Within r²SCAN+rVV10, SnTmRbBr₆ in P312, No. 149 is found to have a field gradient Vzz (Br) of -11.1 ×10²¹ V/m², a field gradient's asymmetry (Br) of 0.54, a quadrupole coupling size (Br) of 82.6 MHz and a highest NQR line (Br) of 43.3 MHz.
CuAsBrCl₆ in P1, No. 1 was studied in r²SCAN+rVV10, where its electron mass within layers equals 6.4 m_e, its electron density of states mass equals 8.2 m_e, its effective density of conduction states at 300 K equals 5.9e+20 per cm³, its distance to the next conduction band of its spin equals 1.67 eV, its hole mass equals 5.9 m_e and its hole mass within layers equals 5.8 m_e.